Calculated properties

Crystal	Space group	System	Method	Work function φ [eV]
(112̄0) GaTi₂C surface	R3̄m, #166	6.1 Å thick film	MS1	3.27